## monoclinic IrPtSi2 (P21/m), (001) surface plane, d_slab = 12.1 Å
r2SCAN+SOC results
workfunction: 4.74 eV

## MnTiAsSb (P3m1), (11-20) surface, 7.5 Å film
DFT (PBE) results
workfunction: 4.52 eV

## CuZnAsBr (R3m), sheet, 2 layers
PBE+D3(BJ) results
remark: doubtful
workfunction: 4.98 eV

## tetragonal LaRu2P2 (I4/mmm), (101) surface plane, d_slab = 11.3 Å
DFT (PBEsol) results
workfunction: 4.69 eV

## rock-salt indium nitride (Fm-3m), (001) surface plane, d_slab = 4.6 Å
DFT (PBE) results
workfunction: 4.13 eV

## titanium monosilicide (TiSi), (010)-oriented film, ~7 Å thick
DFT (PBE) results
workfunction: 3.94 eV

## tetragonal Al2CoCu (P4/mmm), (110) surface plane, d_slab = 4.0 Å
DFT (PBEsol) results
workfunction: 4.76 eV

## orthorhombic ordered W0.5Mo0.5O3 (Amm2), two-dimensional structure, 3L
rev-vdW-DF2 results
remark: doubtful
workfunction: 8.13 eV

## W4GaS8 (F-43m), (001) surface, 9.8 Å film
DFT (PBE) results
workfunction: 4.60 eV

## α-diplatinum silicide, (100) surface plane, d_slab = 6.0 Å
DFT (PBE) results
workfunction: 5.03 eV
lab value: Pt2Si (I4/mmm): work function 5.6 eV (approximate mid-value of reported values)

## sudburyite (palladium antimonide), (10-10) surface plane, d_slab = 14.3 Å
DFT (PBE) results
workfunction: 4.55 eV

## tetragonal Ga3N2As (I-4m2), (100) surface plane, d_slab = 5.3 Å
PBE+D3(BJ) results
workfunction: 4.17 eV